Computed values

At the GFN1-xTB (tight binding) level, BAs (space group P42/mnm) shows an effective mass of electrons of 0.47 m₀.
According to HSE06, Mo2Ti (space group P6_3/mmc) has a D(E) averaged from about 0.4 eV below to about 0.4 eV above EF of 0.478 states/eV per atom, a Voigt–Reuss–Hill shear modulus of 71.30 GPa, a polycrystalline Young's modulus (Hill) of 192.6 GPa, an elastic stiffness constant C11 of 342.8 GPa, an elastic stiffness constant C12 of 158.7 GPa and an elastic stiffness constant C13 of 156.3 GPa.